Computed values

| compound | symmetry | theory | remark | ΔHf [eV per atom] |
|---|---|---|---|---|
| MgZn₂Cd₃S₂Se₄ | Cm | PET-OMAD-S (machine-learned potential) | - | -0.75 |
| Ti₂Si | P6̄2m | MS-PBEl | - | -0.66 |
| Fe₇Co₅PdNi | P4mm | BLYP | doubtful: it includes the strain energy of another functional's geometry | 0.03 |
| Ba₃Zn₂Ge₄ | C2/m | HSE06 | doubtful: it includes the strain energy of another functional's geometry | -0.57 |